DFT results

Formula; Symmetry; Functional; Energy loss at the strongest EEL peak by time-dependent density functional theory [eV]
RuIrSi; Pnma; time-dependent r2SCAN; 27.9